Formula; Symmetry; Method; avg. Im ε_inter for λ from 800 to 2500 nm
TaRhPd; #107; r2SCAN meta-GGA; 23
Sc2TaNbGe2; #115; r2SCAN meta-GGA; 22
Y2PdPt5; #55; r2SCAN meta-GGA; 15
Ru3CuAl4; Pmmm; r2SCAN meta-GGA; 21
Ag4As; #87; r2SCAN meta-GGA; 33
Sc3AuO; I4/mcm; r2SCAN meta-GGA; 21
La4Co2Rh; I-42d; r2SCAN meta-GGA; 46
Sc6InP2Se3; #12; r2SCAN meta-GGA; 19
Cu2Ga3Al; #115; r2SCAN meta-GGA; 25
LaMg2Zn2Sn2; #166; r2SCAN meta-GGA; 30
LaScRuSi2; I-4m2; r2SCAN meta-GGA; 22
HfNbZn; Amm2; r2SCAN meta-GGA; 47
Ta4C2SbAs; #187; r2SCAN meta-GGA; 34
Hf2AsPS2; #44; r2SCAN meta-GGA; 8.3
Y3Mo2N6; #139; r2SCAN meta-GGA; 16
La2YCoBi; #123; r2SCAN+rVV10; 23
MgPt6Al8; R-3; r2SCAN meta-GGA; 15
Sc2MgRh5B2; #127; r2SCAN meta-GGA; 26
BaIrZn2Al; P4/mmm; r2SCAN meta-GGA; 3.6
Ta5Ga3; #140; r2SCAN meta-GGA; 36
Sc4Pt3Al16; P4/mmm; r2SCAN meta-GGA; 31
ScNiRu2B; #123; r2SCAN meta-GGA; 25
ScZr4; #87; r2SCAN meta-GGA; 40
Ca2AgSn; #225; r2SCAN meta-GGA; 18
Zr6BBi2; P-62m; r2SCAN meta-GGA; 34
Sc3Hf3TaN8; #166; r2SCAN meta-GGA; 2.5
PdCuAgAu; #99; r2SCAN meta-GGA; 28
Y6Sn2AsTe3; #12; r2SCAN+rVV10; 7.5
MnFeSi; #189; r2SCAN meta-GGA; 25
Ti2TaRu; P4/mmm; r2SCAN meta-GGA; 33
ZrCu3Si2; C2/m; r2SCAN meta-GGA; 31
Ti2VCu; P4/mmm; r2SCAN meta-GGA; 35